Computed values

WS2, doped with 10^20.4 cm⁻³ Ta, grown at 600 °C with anion share 0.3 and 10^−3.5 bar of hydrogen, annealed at 425 °C by HSE06 defect energies with mass action (remark: hydrogen from H2 or its compound with the anion, whichever gives it the lower chemical potential; an upper limit) -> log₁₀ of the charge carried by compensating defects in e per cm³ 12
MoS2, doped with 10^17 cm⁻³ Nb, grown at 700 °C with anion share 0.6 by VASP (PBEsol) (remark: an upper limit) -> log₁₀ of the charge carried by compensating defects in e per cm³ 12
Cu2O, doped with 10^18.5 cm⁻³ Li, grown at 900 °C with anion share 0.4 by VASP (PBEsol with hybrid band edges) -> log₁₀ of the charge carried by compensating defects in e per cm³ 19.09
Ga-doped GeSi (50% Si, [Ga] = 10^19.4 cm⁻³) grown at 750 °C by our DFT code (r2SCAN) (remark: an upper limit) -> log₁₀ of the charge carried by compensating defects in e per cm³ 12
GaAs:Be (35% AlAs, [Be] = 10^17.55 cm⁻³, growth temperature 600 °C, anion share 0.42) by our DFT code (r2SCAN) (remark: an upper limit) -> log₁₀ of the charge carried by compensating defects in e per cm³ 12
Ge with 50% Si, doped with 10^20 cm⁻³ B, grown at 900 °C with 10^−2.5 bar of hydrogen, annealed at 400 °C by our DFT code (r2SCAN) (remark: an upper limit) -> log₁₀ of the charge carried by compensating defects in e per cm³ 12
K-doped SnS (10^16.3 cm⁻³) grown at 300 °C with an anion share of 1 by VASP (PBEsol with hybrid band edges) (remark: an upper limit) -> log₁₀ of the charge carried by compensating defects in e per cm³ 12
crystal of AlSb with zinc doping of 10^17.5 per cm³, thermally annealed at 400 °C following 400 °C growth at anion share 0.27 under hydrogen at 10^−1 bar by our DFT code (r2SCAN) (remark: an upper limit) -> log₁₀ of the charge carried by compensating defects in e per cm³ 12
crystal of GaAs with zinc doping of 10^17.4 per cm³, thermally annealed at 400 °C following 600 °C growth at anion share 0.38 under hydrogen at 10^−1 bar by VASP (PBEsol with hybrid band edges) (remark: an upper limit) -> log₁₀ of the charge carried by compensating defects in e per cm³ 12
GaP, doped with 10^17.3 cm⁻³ Be, grown at 750 °C with anion share 0.3 by our DFT code (r2SCAN) (remark: an upper limit) -> log₁₀ of the charge carried by compensating defects in e per cm³ 12
gallium-doped germanium grown at 900 °C with a dopant concentration of 10^19.4 cm⁻³ by VASP (PBEsol with hybrid band edges) (remark: an upper limit) -> log₁₀ of the charge carried by compensating defects in e per cm³ 12
crystal of BAs with beryllium doping of 10^19.2 per cm³, thermally annealed at 575 °C following 725 °C growth at anion share 1 under hydrogen at 10^−3.5 bar by VASP (PBEsol with hybrid band edges) (remark: an upper limit) -> log₁₀ of the charge carried by compensating defects in e per cm³ 12